Formula; Case; Functional; Remark; Result
decomposition of CH₃OH* to CH₃O* + H* over Ru(101̄5) in the presence of coadsorbed cyclopentadienyl (Cp) at 1.8 nm⁻²; 1.69 nm² surface supercell; harmonic transition-state theory on optB88-vdW//rev-vdW-DF2; the same calculation in rev-vdW-DF2 missed its lab check on clean surfaces' barriers; "log10 of the forward rate constant in s⁻¹ at 200 °C 8.3; log10 of the forward rate constant in s⁻¹ at 300 °C 9.1; log10 of the forward rate constant in s⁻¹ at 400 °C 9.7; log10(k_rev/s⁻¹) at 300 °C, per site at unit coverages 0.8"
the reaction CH3CH2OH* → CH2CH2OH* + H* on Mo(110) precovered with 10.7 O per nm²; 1.12 nm² cell; harmonic transition-state theory on r2SCAN+rVV10//rev-vdW-DF2; "the same calculation in rev-vdW-DF2 missed its lab check on clean surfaces' barriers; the layer has a lower arrangement that the search missed; the layer rearranges into a higher form than its reference, and a lower one may exist"; "log10 of the forward rate constant in s⁻¹ at 200 °C 2.2; log10 of the forward rate constant in s⁻¹ at 300 °C 3.9; log10 of the forward rate constant in s⁻¹ at 400 °C 5.1"
bond scission step Si(CH₃)(OC(CH₃)(CHC(CH₃)(O)))(a) → SiOC(CH₃)(CHC(CH₃)(O))(a) + CH₃(a) on the Pt(111) facet; -; harmonic transition-state theory on RPBE//rev-vdW-DF2; the barrier may be too low, as DFT didn't follow the whole path; "log10 of the forward rate constant in s⁻¹ at 200 °C -4.6; log10 of the forward rate constant in s⁻¹ at 300 °C -1.7; log10 of the forward rate constant in s⁻¹ at 400 °C 0.3; log10(k_rev/s⁻¹) at 300 °C, per site at unit coverages 4.0"
the reaction Ti(N(CH3)2)2Cl2* + SiH3* → Ti(N(CH3)2)2Cl* + SiH3Cl* on Si/Ti-terminated C54-TiSi2(131) (axes a < b < c); -; harmonic transition-state theory on rev-vdW-DF2; this method missed its lab check on barriers; "log10 of the site-normalized forward rate constant in s⁻¹ at unit coverages, 200 °C 0.8; log10 of the site-normalized forward rate constant in s⁻¹ at unit coverages, 300 °C 3.3; log10 of the site-normalized forward rate constant in s⁻¹ at unit coverages, 400 °C 5.0; log10(k_rev/s⁻¹) at 300 °C, per site at unit coverages 3.7"
Langmuir–Hinshelwood step H* + Ru(CH₃CH(CH₂)CH₃)F₄* → CH₃CH(CH₃)CH₃* + RuF₄* on RuAl(110) (Al/Ru-terminated); -; harmonic transition-state theory on rev-vdW-DF2; "this method missed its lab check on barriers; a much lower path may exist"; "log10 of the site-normalized forward rate constant in s⁻¹ at unit coverages, 200 °C -2.1; log10 of the site-normalized forward rate constant in s⁻¹ at unit coverages, 300 °C 0.5; log10 of the site-normalized forward rate constant in s⁻¹ at unit coverages, 400 °C 2.3; log10(k_rev/s⁻¹) at 300 °C, per site at unit coverages -2.9"
reaction Si2H6* → 2 SiH3* on Si-terminated PtSi(011) (axes b < a < c) precovered with 15.8 Si per nm²; 1.58 nm² surface supercell; harmonic transition-state theory on RPBE//rev-vdW-DF2; "the search may have missed a lower arrangement of the layer; the reactant is unbound in this method, so this means little"; "log10 of the forward rate constant in s⁻¹ at 200 °C 0.2; log10 of the forward rate constant in s⁻¹ at 300 °C 2.3; log10 of the forward rate constant in s⁻¹ at 400 °C 3.7"
Cu(hfac)(cod)(ads) → Cu(cyclo[CCH₂CH₂CHCHCH₂CH₂CH])(hfac)(ads) + H(ads) on Al-terminated θ-CuAl₂(001) bearing 3.8 CH₃ per square nanometre; 1.83 nm² cell, cod: 1,5-cyclooctadiene, hfac: hexafluoroacetylacetonate; harmonic transition-state theory on RPBE//rev-vdW-DF2; "the surface itself rearranges; a bond is so stretched that an adsorbate may be little more than its pieces; an adsorbed state may be short-lived; it may split as it lands; the search may have missed a lower arrangement of the layer; the barrier may be too low, as DFT didn't follow the whole path; may be too fast, as any rise to the separated fragments isn't counted"; "log10 of the forward rate constant in s⁻¹ at 200 °C -3.3; log10 of the forward rate constant in s⁻¹ at 300 °C -0.6; log10 of the forward rate constant in s⁻¹ at 400 °C 1.4"
the reaction Ta(CH3)2(NH)Cl2* → Ta(CH3)(NH)Cl2* + CH3* on N-terminated ε-TaN(10-11); -; harmonic transition-state theory on optB88-vdW//rev-vdW-DF2; the same calculation in rev-vdW-DF2 missed its lab check on barriers; "log10 of the forward rate constant in s⁻¹ at 200 °C 6.0; log10 of the forward rate constant in s⁻¹ at 300 °C 7.3; log10 of the forward rate constant in s⁻¹ at 400 °C 8.2"
reaction Si3H8* → SiH3SiH2* + SiH3* on Ru/Si-terminated CsCl-type RuSi(110) precovered with 6.2 CO per nm²; 0.97 nm² surface supercell; harmonic transition-state theory on RPBE//rev-vdW-DF2; "it may split as it lands; the barrier may be too high, as the path starts above the reactants' lowest state; the saddle has no imaginary mode on a rigid slab; the surface itself rearranges; the reactant is unbound in this method, so this means little"; "log10 of the forward rate constant in s⁻¹ at 200 °C -2.7; log10 of the forward rate constant in s⁻¹ at 300 °C -0.2; log10 of the forward rate constant in s⁻¹ at 400 °C 1.7"
CH₃CHCH₂(a) → CH₃CHCH(a) + H(a) on the Al-terminated (100) face of NiAl; -; harmonic transition-state theory on optB88-vdW//rev-vdW-DF2; the same calculation in rev-vdW-DF2 missed its lab check on barriers; "log10 of the forward rate constant in s⁻¹ at 200 °C 1.7; log10 of the forward rate constant in s⁻¹ at 300 °C 3.8; log10 of the forward rate constant in s⁻¹ at 400 °C 5.2; log10(k_rev/s⁻¹) at 300 °C, per site at unit coverages 3.4; log10 of the fraction of gas-phase collisions with the surface that lead to reaction at 300 °C 0.0"
the reaction HCOOH* → COOH* + H* on Rh(111) precovered with 1.9 (Cp) per nm²; 1.57 nm² cell; harmonic transition-state theory on optB88-vdW//rev-vdW-DF2; "the same calculation in rev-vdW-DF2 missed its lab check on clean surfaces' barriers; an adsorbed state may be short-lived"; "log10 of the forward rate constant in s⁻¹ at 200 °C 8.2; log10 of the forward rate constant in s⁻¹ at 300 °C 9.0; log10 of the forward rate constant in s⁻¹ at 400 °C 9.5"
the reaction CHCHCHCHCCH* → CHCHCH* + CHCCH* on Hf/N-terminated HfN(100); -; harmonic transition-state theory on r2SCAN+rVV10//rev-vdW-DF2; the same calculation in rev-vdW-DF2 missed its lab check on barriers; "log10 of the forward rate constant in s⁻¹ at 200 °C 0.6; log10 of the forward rate constant in s⁻¹ at 300 °C 2.9; log10 of the forward rate constant in s⁻¹ at 400 °C 4.5; log10(k_rev/s⁻¹) at 300 °C, per site at unit coverages 3.6"
the reaction SiH2SiH2* → 2 SiH2* on Ni-terminated δ-Ni2Si(100) (axes b < a < c) precovered with 13.4 Si per nm²; 1.05 nm² cell; harmonic transition-state theory on r2SCAN+rVV10//rev-vdW-DF2; "the same calculation in rev-vdW-DF2 missed its lab check on clean surfaces' barriers; the surface itself rearranges; the barrier may be too high, as the path starts above the reactants' lowest state; the saddle has no imaginary mode on a rigid slab"; "log10 of the forward rate constant in s⁻¹ at 200 °C 1.5; log10 of the forward rate constant in s⁻¹ at 300 °C 3.4; log10 of the forward rate constant in s⁻¹ at 400 °C 4.7"
the reaction AlH(N(CH3)3)* → AlH* + N(CH3)3* on Al/Cu-terminated η2-CuAl(001) (axes b < c < a); -; harmonic transition-state theory on RPBE//rev-vdW-DF2; -; "log10 of the forward rate constant in s⁻¹ at 200 °C 7.3; log10 of the forward rate constant in s⁻¹ at 300 °C 8.4; log10 of the forward rate constant in s⁻¹ at 400 °C 9.1; log10(k_rev/s⁻¹) at 300 °C, per site at unit coverages 9.0"
cleavage of MoO₂Br₂* into MoO₂Br* + Br* on a tetragonal MoSi₂(112) slab terminated by Si and pre-covered by 6.5 CH₃ per nm²; 1.24 nm² surface supercell; harmonic transition-state theory on optB88-vdW//rev-vdW-DF2; "the same calculation in rev-vdW-DF2 missed its lab check on clean surfaces' barriers; the surface itself rearranges; the layer rearranges into a higher form than its reference, and a lower one may exist; it may split as it lands; the layer has a lower arrangement that the search missed; the saddle has no imaginary mode on a rigid slab; may include a further rebuilding of the surface; may be too fast, as any rise to the separated fragments isn't counted"; "log10 of the forward rate constant in s⁻¹ at 200 °C 8.6; log10 of the forward rate constant in s⁻¹ at 300 °C 9.3; log10 of the forward rate constant in s⁻¹ at 400 °C 9.8"
SiH₂Cl₂* → SiH₂Cl* + Cl* on Si-terminated CoSi₂(111) with 9.0 Cl nm⁻² preadsorbed; 1.12 nm² surface supercell; harmonic transition-state theory on RPBE//rev-vdW-DF2; "the surface itself rearranges; the barrier may be too high, as the path starts above the reactants' lowest state; may include a further rebuilding of the surface; the reactant is unbound in this method, so this means little"; "log10 of the forward rate constant in s⁻¹ at 200 °C -43.8; log10 of the forward rate constant in s⁻¹ at 300 °C -34.3; log10 of the forward rate constant in s⁻¹ at 400 °C -27.7"
cleavage of Si₂H₆* into SiH₃SiH₂* + H* on a tetragonal WSi₂(112) slab terminated by Si and pre-covered by 4.0 N(CH₃)₂ per nm²; 1.24 nm² surface supercell; harmonic transition-state theory on rev-vdW-DF2; this method missed its lab check on clean surfaces' barriers; "log10 of the forward rate constant in s⁻¹ at 200 °C 5.0; log10 of the forward rate constant in s⁻¹ at 300 °C 6.1; log10 of the forward rate constant in s⁻¹ at 400 °C 6.8; log10(k_rev/s⁻¹) at 300 °C, per site at unit coverages 1.6; log10 of the reactive sticking probability at 300 °C, assuming no blocking by the layer -6.6"
reaction Zr(CH3CH(CH2)CH3)Br3* + H* → ZrBr3* + CH3CH(CH3)CH3* on Al-terminated D023-ZrAl3(110); -; harmonic transition-state theory on rev-vdW-DF2; this method missed its lab check on barriers; "log10 of the site-normalized forward rate constant in s⁻¹ at unit coverages, 200 °C 5.1; log10 of the site-normalized forward rate constant in s⁻¹ at unit coverages, 300 °C 6.6; log10 of the site-normalized forward rate constant in s⁻¹ at unit coverages, 400 °C 7.6; log10(k_rev/s⁻¹) at 300 °C, per site at unit coverages 6.7"
surface reaction BH₃* → BH₂* + H* over Ir(111) in the presence of 1.9 adsorbed acac groups per nm²; 1.61 nm² cell, acac: acetylacetonate; harmonic transition-state theory on r2SCAN+rVV10//rev-vdW-DF2; "the same calculation in rev-vdW-DF2 missed its lab check on clean surfaces' barriers; the saddle is mainly another motion than the bond's breaking; further bonds break past the saddle"; "log10 of the forward rate constant in s⁻¹ at 200 °C 12.2; log10 of the forward rate constant in s⁻¹ at 300 °C 12.3; log10 of the forward rate constant in s⁻¹ at 400 °C 12.4; log10(k_rev/s⁻¹) at 300 °C, per site at unit coverages 11.8"
the reaction HI* + O* → OH* + I* on Si/Ti-terminated Ti5Si3(0001); -; harmonic transition-state theory on rev-vdW-DF2; "this method missed its lab check on barriers; the program warned about an electronic state; an adsorbed atom has sunk below the surface; the barrier may be far too high, as the path may not begin at the reactant's lowest pose"; "log10 of the site-normalized forward rate constant in s⁻¹ at unit coverages, 200 °C 5.3; log10 of the site-normalized forward rate constant in s⁻¹ at unit coverages, 300 °C 6.6; log10 of the site-normalized forward rate constant in s⁻¹ at unit coverages, 400 °C 7.6"
splitting of SiH₃SiH* into SiH₃* and SiH* on the silicon-terminated (021) face of ZrSi₂ (c the shortest axis, b the longest); -; harmonic transition-state theory on rev-vdW-DF2; "this method missed its lab check on barriers; a bond is so stretched that an adsorbate may be little more than its pieces; the barrier may be far too high, as the path may not begin at the reactant's lowest pose; the path may not begin at the reactant's pose"; "log10 of the forward rate constant in s⁻¹ at 200 °C 7.3; log10 of the forward rate constant in s⁻¹ at 300 °C 8.3; log10 of the forward rate constant in s⁻¹ at 400 °C 9.0"
CH₃CH₂CH₃(a) → CH₃CHCH₃(a) + H(a) on the Al-terminated (101̄1) face of Ni₂Al₃; -; harmonic transition-state theory on RPBE//rev-vdW-DF2; the reactant is unbound in this method, so this means little; "log10 of the forward rate constant in s⁻¹ at 200 °C 0.1; log10 of the forward rate constant in s⁻¹ at 300 °C 2.1; log10 of the forward rate constant in s⁻¹ at 400 °C 3.5"
the reaction CoO(EtCp)* → CoO* + (EtCp)* on Co(0001); -; harmonic transition-state theory on optB88-vdW//rev-vdW-DF2; "the same calculation in rev-vdW-DF2 missed its lab check on barriers; the saddle has no imaginary mode on a rigid slab; the barrier may be far too high, as the path may not begin at the reactant's lowest pose"; "log10 of the forward rate constant in s⁻¹ at 200 °C 2.5; log10 of the forward rate constant in s⁻¹ at 300 °C 4.2; log10 of the forward rate constant in s⁻¹ at 400 °C 5.5; log10(k_rev/s⁻¹) at 300 °C, per site at unit coverages 8.9"